Formula, Symmetry, Case, Theory, Lowest zone-center optical phonon frequency (negative if imaginary) [cm-1]
TiRuCoGa, F-43m, -, HSEsol, 238.6
MgCdPt2In2, P-4m2, "(001) biaxial strain, ε = -2%", PBEsol, 76.06
InGa2Al2Sb5, I-4m2, -, PBEsol0, 43.10
SrZn2P4, I4/mmm, -, PBEsol, -51.51